Calculated properties

GGA-PBEsol run on Ge1 Hf2 N4 in P2_1/m finished: mean atomic volume = 14.5 Å3/atom